We ran AM05 on the (10-10) surface of TaWCo4 (P-3m1) (8.1 Å film) and found that its work function is 4.03 eV.
We ran hybrid DFT (HSE06) on a neutral K-on-Sn antisite (6-fold site) in KNaSn2Cl6 (R3) (30-atom cell) (remark: doubtful) and found that its M_tot per cell is 0.500 μB and its largest atomic spin magnetic moment is 0.179 μB.
When trigonal Rb₂NaIrBr₆ (P-3m1) is calculated with r2SCAN+D3(BJ)-ATM+SOC (remark: doubtful: it includes the strain energy of another functional's geometry), the heat of formation is -1.49 eV/atom.
We ran DFT-PBEsol on the (11-20) surface of Ta4C2SbAs (P-6m2) (6.6 Å film) and found that its work function is 4.26 eV.
When tetragonal YNi₄As₂ (P4₂/mnm) is calculated with hybrid DFT (HSE06) (remark: doubtful: it includes the strain energy of another functional's geometry), the heat of formation is -0.69 eV/atom.
We ran r2SCAN+SOC on tetragonal BaCaZn(110) surface (P4/nmm) (5.4 Å thin film) and found that its work function is 2.56 eV.
We ran DFT (r2SCAN) on the (100) surface of V2AuS4 (Imm2) (6.3 Å film) and found that its mean NN distance is 2.247 Å, its extent of the slab's atomic coordinates along the surface normal is 5.168 Å and its minimum nearest-neighbour distance is 2.135 Å.
When tetragonal TiPt₂Al(110) surface (P4/mmm) (6.0 Å thin film) is calculated with hybrid DFT (HSE06) (remark: doubtful), the D(E) averaged from about 0.2 eV below to about 0.2 eV above EF is 0.473 states/eV per atom.
We ran hybrid DFT (HSE06) on the (11-20) surface of TiBiSe2 (P-6m2) (3.5 Å film) (remark: doubtful) and found that its spin polarization around the Fermi energy is 55.59 %.
When LiSiGeAs3 (Cc) is calculated with DFT (r2SCAN), the θD from elastic constants is 309.9 K.
We ran DFT-PBEsol on TiCu4 (I4/m) and found that its wavenumber of the lowest-lying optical phonon at the Brillouin zone centre (negative if imaginary) is 165.4 1/cm.
We ran SG4 on orthorhombic In₂SnO₅(001) surface (Cmcm) (10.5 Å thin film) and found that its IP is 6.39 eV.